non-crystalline Ga-Zn oxide of metal composition Ga:Zn = 2:1, Ga atom (with a share of the trapped electrons; neighbours O at 1.91, 1.93 and 1.96 Å; nearest metal Zn at 2.37 Å; 2.37 Å from the defect) at an O vacancy holding one H (charge -1; as H on metal; the missing O was bonded to 2 Ga and 1 Zn; nearest metals Zn at 1.8 Å, Ga at 1.8 Å, Ga at 2.4 Å, Ga at 3.0 Å and Ga at 3.2 Å) | HSE06 on r2SCAN geometries (remark: such values missed their lab check; a learned potential made the glass; it may ionize in a larger cell; metals trap two of the electrons) | nuclear quadrupole coupling constant C_Q of ⁷¹Ga 17.6 MHz | EFG asymmetry parameter η 0.89
reaction Zr(MeCp)2* → Zr(MeCp)* + (MeCp)* on Si-terminated ZrSi2(021) (axes c < a < b) | rev-vdW-DF2 (remark: DFT didn't follow the whole path) | d(Zr–C) at the transition state for the bond being cleaved 2.52 Å | ν‡ (magnitude of the imaginary frequency, fixed slab) 88 cm^-1 | net QTAIM charge on the adsorbate in the transition state 0.60 e | E_ZPE(TS) − E_ZPE(IS) -0.06 eV
O-vacancy–2H complex near the interface of an Al₂O₃ overlayer on GaN(0001), a-Al₂O₃/GaN(0001) Ga-face, interface 1, 2.7 Å into the a-Al₂O₃ | HSE (remark: one site in one model; the passivant doesn't stay bonded at the defect; the defect moves or rebonds away from this site; this method missed its lab check) | Fermi-contact term A_iso for Ga-69, atom of highest spin density, q = +3 1742.1 MHz
reaction SiH2I2* → SiHI2* + H* on Si-terminated PtSi(011) (axes b < a < c) precovered with 3.8 CH3 per nm², lateral cell area: 1.58 nm² | rev-vdW-DF2 (remark: not checked against measurements) | ΔE_rxn (species adsorbed separately) -1.37 eV
HfC [Fm-3m, No. 225], Zn at the Hf position | r²SCAN | q_Bader(Zn) 0.99 e | Zn site moment, m(Zn) 0 μ_B | Ω_rel -0.6 Å3 | minimum Zn-C distance 2.37 Å
TiN(111), with a full layer of O in the places of the next N, and H on one O in three, F atom (bonded to C; one of 2 alike) of intact adsorbed CF2, coverage 1.08 per nm² | r2SCAN on r2SCAN+rVV10 geometries (remark: an idealized termination; at best metastable, as a reacted form is lower) | ground-state QTAIM charge of F -0.68 e | Bader charge on core-ionised F, counting the hole's positive charge 0.03 e | adsorbate's uptake of Bader electrons in response to core ionisation (overstates the charge transfer) 0.47
amorphous In-Zn oxide (In:Zn = 1:2), Zn atom (neighbours O at 1.98, 1.99, 1.99 and 2.08 Å; H at 1.83 Å; nearest metal Zn at 2.91 Å; 1.83 Å from the defect) at interstitial H (charge -1; as H on metal; nearest metals Zn at 1.8 Å, In at 1.9 Å, In at 2.3 Å, Zn at 2.8 Å and Zn at 3.2 Å) | r²SCAN (remark: not checked against measurements; a learned potential made the glass; usually not the lowest form at this charge; includes a lasting rearrangement of the glass; without the cell's charged background, about 0.2 eV higher per unit of positive charge; with the core hole its sign may differ) | initial-state contribution to the Zn 1s binding energy shift from the average over Zn atoms in the defect-free film 0.03 eV | initial-state Zn 1s core-level binding energy shift relative to the same atom in the defect-free structure -0.04 eV
transition state 1 in the aqueous-phase Si–N scission of the SiBN model cluster SiF₃-NHBH₂ by H₃PO₄, 3 further explicit waters, etchant at 1 mol/L, associative path; at this point: Si-O forms | ωB97M-V/SMD//B3LYP-D4 | bond order (Wiberg) of the Si–N linkage to the departing fragment 0.75 | intrinsic atomic orbital (IAO) charge on the Si center 2.04 e | partial charge on the leaving nitrogen from intrinsic atomic orbital analysis -0.98 e | Wiberg bond index of the forming Si–O bond 0.21
bixbyite Y₂O₃, pair made of a H interstitial defect and a missing Y atom, charge -1, spin 1/2, on the Y site with 6 O at a mean 2.28 Å, about C1 symmetry, nucleus: Y with 6 O at 2.12 to 2.39 Å, 2.39 Å from the atom with the most spin | HSE (remark: this charge is never the stable one; the isotropic part lacks core polarization) | ⁸⁹Y principal hyperfine coupling constant (smallest in magnitude) 4.77 MHz | ⁸⁹Y principal hyperfine coupling constant (intermediate in magnitude) 4.96 MHz | largest-magnitude principal value of the ⁸⁹Y hyperfine tensor 5.63 MHz
hexagonal GaN, pair made of Zn at the Ga position and Mn at the Ga position, charge -1, spin 2, about Cs symmetry, nucleus: Ga with 4 N at 1.91 to 1.96 Å, 3.17 Å from the atom with the most spin, mean of 2 alike | r2SCAN on HSE06 geometries (remark: the isotropic part lacks core polarization; in a test radical the isotropic part was over 25% off the all-electron value) | Fermi contact term for ⁶⁹Ga 30.5 MHz | dipolar hyperfine coupling T(⁶⁹Ga) (A∥ = A_iso + 2T) 1.69 MHz
α-AlF3(01-12) at its sixfold site, reaction Al* + 3 F* + HI(g) → Al vacancy + AlF2I(g) + HF(g) at a top Al atom (originally bonded to 6 F), 1.92 nm² cell | HSE06-D3(BJ)//r2SCAN+rVV10 (remark: r2SCAN+rVV10 missed its lab check on which materials etch) | net reaction energy per atom removed 5.52 eV
Rh(111) surface carrying 4.0 adsorbed iodine atoms per nm², with no termination before adsorption, removal of one surface atom as RhI3(g), A = 0.75 nm² per surface cell | rev-vdW-DF2//r2SCAN+rVV10 (remark: not checked against measurements; an upper bound; its electronic state is in doubt; r2SCAN+rVV10's magnetism here may be an artefact) | removal energy at the easiest site found, with any ligands taken from the surface 8.97 eV
bond scission in SiCl₂N(CH₃)₂* yielding SiClN(CH₃)₂* + Cl* on Si-terminated HfSi(210) (axes chosen so that b < c < a) | rev-vdW-DF2 (remark: not checked against measurements) | ΔE_rxn (species adsorbed separately) -0.37 eV
wurtzite ZnO, Mo at the Zn position, charge +3, spin 1/2, about Cs symmetry, nucleus: Zn with 4 O at 1.90 to 2.20 Å, 3.12 Å from the atom with the most spin, mean of 2 alike | HSE | quadrupole coupling constant of ⁶⁷Zn 40.8 MHz | EFG asymmetry parameter η 0.28 | integrated spin magnetization in the atom's Voronoi volume 0.006 electrons | site-projected net spin of s character (PAW sphere) 0.004 electrons | PAW-sphere p spin population of the atom 0.002 electrons | integrated d spin density inside the atomic PAW sphere 0.001 electrons
sapphire (Al₂O₃), pair made of Zn at the Al position and N at the O position, charge 0, spin 1, about C1 symmetry, nucleus: Al with 5 O at 1.84 to 1.97 Å and 1 N at 1.90 Å, 1.9 Å from the atom with the most spin | DD-PBE0 on HSE06 geometries | ²⁷Al nuclear quadrupole coupling constant (NQCC) -4.30 MHz | integrated spin magnetization in the atom's Voronoi volume -0.004 electrons
non-crystalline Ga-Zn oxide of metal composition Ga:Zn = 1:2, O atom (bonded to 1 Ga and 3 Zn; 3.27 Å from the defect) at interstitial H (charge -1; as H on metal; nearest metals Zn at 1.6 Å, Zn at 1.7 Å, Ga at 2.5 Å, Zn at 2.9 Å and Zn at 2.9 Å) | LAK on r2SCAN geometries (remark: such values missed their lab check; a learned potential made the glass; usually not the lowest form at this charge; includes a lasting rearrangement of the glass; the sign means little, as η is near 1) | ¹⁷O QCC (C_Q) 1.92 MHz
gaseous GeH2Br, name: bromogermyl radical | G0W0@ωB97X-D3(BJ)//ωB97X-D3(BJ) (remark: not checked against measurements) | vertical ionization energy from occupied level 1 (counted from the HOMO, degenerate levels as one) 8.9 eV | vertical ionization energy from occupied level 2 (counted from the HOMO, degenerate levels as one) 10.8 eV | vertical ionization energy from occupied level 3 (counted from the HOMO, degenerate levels as one) 11.0 eV | vertical ionization energy from occupied level 4 (counted from the HOMO, degenerate levels as one) 11.4 eV | vertical ionization energy from occupied level 5 (counted from the HOMO, degenerate levels as one) 12.4 eV | vertical ionization energy from occupied level 6 (counted from the HOMO, degenerate levels as one) 12.7 eV
hydroxylated monoclinic ZrO2(-111), with 4.5 bridging OH per nm², band of the Hf-O stretch of O bonded to Hf and two Zr (one mode per cell) at the reacting site after the step O-H* + HfCl4 → O-HfCl3* + HCl, 1.3 nm² cell | rev-vdW-DF2 (remark: the product may have lower forms) | average bond length for the stretching mode 2.019 Å
t-phase ZrO₂ (space group P42/nmc) with 6.25 cation% Mg and 12.5 cation% Nb, zero pressure, one Zr₂₆Nb₄Mg₂O₆₄ SQS | HSE06 on r2SCAN+rVV10 geometries (remark: not checked against measurements) | offset of the highest occupied level from that of the polar Pca2_1 phase, aligned at the anions -0.20 eV | conduction band minimum relative to that of the polar Pca21 phase (aligned at the anions) -0.14 eV
Pr-doped m-ZrO₂ (P21/c), 12.5 cat% Pr, with 3.12% compensating O vacancies, zero pressure, one Zr₂₈Pr₄O₆₂ SQS | DFT-LDA (remark: not checked against measurements) | tr(ε∞)/3 5.17
CH₃CH(ads) → CH₃(ads) + CH(ads) on Ni₂Al₃(10-11) with Al termination | RPBE//rev-vdW-DF2 | forward activation barrier from the adsorbed reactant 1.69 eV
non-crystalline In-Ga oxide of metal composition In:Ga = 1:2, Ga atom (bonded to 4 O; 3.61 Å from the defect) at interstitial H (charge -1; as H on metal; nearest metals Ga at 1.8 Å, In at 2.0 Å, In at 2.1 Å, Ga at 3.0 Å and Ga at 3.6 Å) | r²SCAN (remark: not checked against measurements; a learned potential made the glass; usually not the lowest form at this charge; without the cell's charged background, about 0.2 eV higher per unit of positive charge; with the core hole its sign may differ) | initial-state contribution to the Ga 1s binding energy shift from the average over Ga atoms in the defect-free film -0.23 eV | initial-state Ga 1s core-level binding energy shift relative to the same atom in the defect-free structure -0.14 eV
Mo(CH3C(CH2)(CH3)N)((CH3)3CN) adsorbed on Mo/Si-terminated tetragonal MoSi2(110) | optB88-vdW//rev-vdW-DF2 (remark: the same calculation in rev-vdW-DF2 missed its lab check) | formation energy taking Mo(s), CH₄(g), NH₃(g) and H₂(g) as the reference states 4.26 eV
aminated (001) surface of monoclinic HfO₂ with 3.8 bridging NH₂ and 3.8 bridging OH groups per nm², C atom (in C4F5; bonded to 2 F and C; C-F 1.32 Å, C-C 1.33 Å) of reacted hexafluorobutadiene (split into C4F5 (on O) and F (on Hf)), areal coverage of 0.95 per square nanometer | HSE06 ΔSCF on r2SCAN+rVV10 geometries (remark: its lab check passed, but had no case like this; the surface is metastable, as it has a lower form; other products may be lower; less sure, as electrons probably drifted into a level that the hole pulls down) | C 1s core-level binding energy (CLBE, from the surface's pre-adsorption vacuum level, aligned to one measured peak) 294.17 eV
zinc-blende GaAs [F-43m, No. 216], Au at the Ga position, neutral charge state, spin magnetic moment 2 μB | HSE06 (partly with r2SCAN force constants) + T-matrix and Boltzmann transport (remark: the same calculation in r2SCAN missed its lab check; leaves out scattering by the defect's spin or reorientation; rough, as its electronic state depends on the k-points) | kL (300 K, defect conc. 1e17 cm⁻³) 45.7 W/m-K | lattice thermal conductivity κL (300 K, 1e18 defects/cm³) 42.7 W/m-K | lattice heat conductivity for 1 × 10¹⁹ defects per cubic centimeter at 300 K 32.8 W/m-K | κL at 300 K with 1 × 10²⁰ defects/cm³ 16.9 W/m-K | lattice thermal conductivity at 300 K for a defect concentration of 1 × 10²¹ cm⁻³ 5.25 W/m-K
(0001) face of beta-Si₃N₄ carrying 6.0 NH₂ sites and 6.0 NH sites per nm², band of the wag of NH2 bonded to Hf and Si (the 3rd highest in wavenumber of 3 such; one mode per cell) at the reacting site after the step N-HfCl3* + N2H4 → N-HfCl2(NHNH2)* + HCl (earlier: HfCl4 binds at N-H and loses Cl as HCl), A_cell = 1.5 nm² | rev-vdW-DF2 (remark: not checked against measurements; the product may have lower forms; less sure, as it couples to atoms that were held) | IR band intensity per simulation cell (electric field along the surface normal) 3.2 km/mol
clean Ru(0001) surface, band of the skeletal bend at N bonded to two C and two Ru (mixed with the rock of CH3 bonded to N; symmetric Ru-N stretch of N bonded to two C and two Ru; the higher in wavenumber of 2 such; one mode per cell) at the reacting site after the step SiMe3* → SiMe2* + Me* (earlier: SiMe3(NMe2) dissociates at its bond to NMe2), A_cell = 1.0 nm² | rev-vdW-DF2 (remark: not checked against measurements; the product may have lower forms) | IR band intensity per simulation cell (electric field along the surface normal) 0.0 km/mol
N occupying a lattice site of Si with additional H near the interface between a film of HfO₂ and its Si(001) substrate, interface 1 (HfO₂ on the upper Si(001) face), 1.8 Å into the Si | HSE (remark: one site in one model; includes a wider rearrangement of the stack; the passivant doesn't stay bonded at the defect; not checked against measurements) | energy released on binding a free H atom, with the defect in charge state +1 both before and after 1.60 eV | energy released on binding a free H atom, with the defect in charge state -1 both before and after 1.67 eV
gaseous SiH3(NiPr2), name: (diisopropylamino)silane (DIPAS) | G0W0@ωB97X-D3(BJ)//ωB97X-D3(BJ) | vertical ionization energy from occupied level 1 (counted from the HOMO, degenerate levels as one) 8.4 eV | vertical ionization energy from occupied level 2 (counted from the HOMO, degenerate levels as one) 11.3 eV | vertical ionization energy from occupied level 3 (counted from the HOMO, degenerate levels as one) 11.9 eV | vertical ionization energy from occupied level 4 (counted from the HOMO, degenerate levels as one) 12.2 eV | vertical ionization energy from occupied level 5 (counted from the HOMO, degenerate levels as one) 12.2 eV | vertical ionization energy from occupied level 6 (counted from the HOMO, degenerate levels as one) 12.9 eV
amorphous In-Ga-Zn oxide (In:Ga:Zn = 3:2:1), defect-free, quenched sample 4 | LAK ΔSCF on r2SCAN geometries (remark: such values missed their lab check; a learned potential made the glass) | mean O 1s − In 3d core-level binding energy difference minus that of crystalline In₂O₃ 0.10 eV | Δ[EB(O 1s) − EB(Ga 2p)] (mean binding energies, relative to crystalline β-Ga₂O₃) -0.39 eV | mean O 1s − Zn 2p core-level binding energy difference minus that of crystalline ZnO -0.39 eV
reactant complex of the gas-phase abstraction Ru(CH2CHCHCH2)(PhEt) + NH2 → Ru(cyclo[C(CH2CH2)CHCHCHCHCH])(CH2CHCHCH2) + NH3, doublet; PhEt: ethylbenzene | ωB97X-D3(BJ) | S − S(separated reactants) at 298 K and 1 bar -123.9 J/(mol K) | q_Hirshfeld (first reactant fragment) 0.04 e | excess of spin-up over spin-down electrons on the first reactant's atoms 0.02
single Au adatom at a close-packed step on the Ag(100) surface | transition-state theory on RPBE with r2SCAN+rVV10's prefactor (remark: the same calculation in r2SCAN+rVV10 missed its lab check on barriers) | per-path rate constant for hopping along the foot of the step at 25 °C 7e+07 s⁻¹ | per-path rate constant for hopping along the foot of the step at 100 °C 5.6e+08 s⁻¹ | per-path rate constant for hopping along the foot of the step at 250 °C 6e+09 s⁻¹ | per-path rate constant for hopping along the foot of the step at 400 °C 2.2e+10 s⁻¹